AgAl2NaTe4 (I-4, #82); r2SCAN+rVV10; hole effective mass in the ab plane: 1.2 m₀; hole effective mass along the c axis: 0.73 m₀
MgMnSe2 (Pna21, #33); r2SCAN+rVV10; m_h* (∥ b): 0.68 m₀; hole effective mass along the c axis: 4.6 m₀; hole effective mass along the a axis: 23 m₀